Calculations on YGa6AlN8 (space group P-42m) with GFN1-xTB (tight binding) yield an incompressibility of 101 GPa. Calculations on ScZrSnN (space group P$\bar{6}$m2) (in the ScTiSnN lattice) with BEEF-vdW yield a calculated bandgap of 0.00 eV. Calculations on GeO (space group I4/m) with r2SCAN0 yield a calculated minimum direct energy gap of 3.439 eV. With PBEsol, we obtain for NaCd$_2$AlS$_4$ (space group I$\bar{4}$2m) (remark: without LO-TO splitting) an ω$_{max}$(Γ) of 438 cm-1. Calculations on Co$_2$PdSn$_4$ (space group R$\bar{3}$m) ((0001) biaxial strain, ε = +2.25%) with MACE-MPA-0 (machine-learned potential) (remark: without LO-TO splitting) yield an ω$_{max}$(Γ) of 186 cm-1. When AlAs (F-43m) is measured, the hole mobility is 200 cm²/(V s) (291 K). When AlAs (zincblende, F-43m) is measured, the hole mobility is 105 cm²/(V s). With PBEsol on HSE06 bands with spin–orbit coupling, we obtain for WZ AlAs a μ$_h$,ab (300 K) of 308.1 cm² V⁻¹ s⁻¹, a c-axis hole mobility at 300 K of 131.6 cm² V⁻¹ s⁻¹, a μ$_h$ along the stress axis at 300 K of 131.6 cm² V⁻¹ s⁻¹ and an average hole mobility perpendicular to the stress at 300 K of 308.1 cm² V⁻¹ s⁻¹. With HSE06, we obtain for Ca$_2$AgSn (space group Fm$\bar{3}$m) a calculated bandgap of 0.00 eV. Calculations on HgPb3S2Se2 (space group Pmm2) with BEEF-vdW yield a lowest Γ-point phonon frequency excluding acoustic modes (imaginary reported as negative) of -45.45 cm-1. With PBEsol, we obtain for Sc$_2$PbSnO$_6$ (space group R3) ((0001) biaxial strain, ε$_∥$ = +3%, ε$_⊥$ = 0) a lowest Γ-point phonon frequency excluding acoustic modes (imaginary reported as negative) of 67.61 cm-1. Calculations on YCoAl$_2$ (space group Cmcm) with r2SCAN+SOC yield a V/N of 17.7 Å³/atom. Calculations on MoS$_3$ (space group Imma) ((001) biaxial strain, ε$_∥$ = +2%, ε$_⊥$ = 0) with HSE06 yield a density of states N(E) averaged over approximately E$_F$ ± 0.2 eV of 0.510 states/eV per atom, a strain energy per atom of 12.07 meV atom⁻¹ and an average in-plane stress (tensile positive) of 5.034 GPa. Calculations on NaCa$_2$InBr$_6$ (space group R3) with LDA (remark: doubtful: it includes the strain energy of another functional's geometry) yield a heat of formation of -1.90 eV per atom.